Task: estimate the LDA result for YBi3S4Se2 (Pm) (remark: doubtful: it includes the strain energy of another functional's geometry).
Answer: Bi2S2Se–Y2S2Se mixing energy (R-3m endmembers as reference) 4.646 meV per atom